crystal; symmetry; functional; result
Sb₂STe₂; C2/m; PBE; "GH 10.07 GPa; E_VRH 24.47 GPa"
Li₄BrCl₃; Pm-3m; PET-MAD-S 1.6 (machine-learned potential); "GH 21.46 GPa; E_VRH 53.15 GPa; mixing enthalpy with respect to Fm-3m LiCl and Fm-3m LiBr 11.77 meV/atom; Hill-averaged Poisson ratio 0.238; polycrystalline longitudinal elastic wave velocity vl 4.990 km/s; transverse sound velocity vt of the polycrystalline aggregate 2.925 km/s"